DFT results

## CuBeBr3 in C222, Se substitutional on Br (SeBr)
r2SCAN+rVV10 results
room-temperature linewidth of the acceptor emission band: 0.30 eV
Huang–Rhys parameter S of the defect center: 6.6